Calculated properties

r2SCAN+rVV10 gives 2×2×2 charge-density-wave TiSe2 a N(EF) of 0.083 per eV per atom.
r2SCAN gives Hf3RhN in Cmcm a N(EF) of 0.43 per eV per atom.
r2SCAN gives BaLaAgSi3 in Fmmm a N(EF) of 0.56 per eV per atom.
r2SCAN gives HfCoSi in Cmcm a N(EF) of 0.38 per eV per atom.